Computed values

Q: What does r2SCAN+U give for monoclinic BaVAs2O8 [P2_1/c, No. 14]?
A: The mean electron mass is 32.00 m_e.

Task: estimate the r2SCAN+rVV10 result for monoclinic K3Pr2TbSe6 [C2/m, No. 12].
Answer: distance to the next valence band 0.00 eV

Q: What does DFT (r2SCAN) give for monoclinic Rh3Zn7 [C2/m, No. 12]?
A: The colour CIELAB (L*) is 75, the colour CIELAB (a*) is 1, the colour CIELAB (b*) is 8 and the colour CIELAB (C*) is 8.

Task: estimate the DFT (r2SCAN) result for monoclinic Na3Sc2InO6 [C2/m, No. 12].
Answer: volume 11.9 Å³/atom

Q: What does DFT (r2SCAN) give for monoclinic Al2(Se2O5)(SeO3)2 [Pc, No. 7]?
A: The energy above hull is 0.0 meV/atom, the cohesive energy is 4.38 eV/atom and the density is 4.00 g/cm³.

Q: What does DFT (r2SCAN) give for rhombohedral BaAg3F12 [R-3c, No. 167]?
A: The nearest neighbours (Ag–F) is 1.90 Å and the nearest neighbours (Ba–F) is 2.76 Å.

Task: estimate the DFT (r2SCAN) result for Ti8CO4 [P-4m2].
Answer: unscreened plasma energy of free electrons 2.25 eV, lowest plasmon 13.24 eV, plasmonic quality −ε1/ε2 at 633 nm 0.32, sunlight absorbed by an opaque piece 38 %, daylight through a 10 nm film 22 % and width of hyperbolic range 0.00 eV

Task: estimate the r2SCAN+rVV10 result for Li2LaYTe4 [P2/m].
Answer: distance to the next valence band 0.06 eV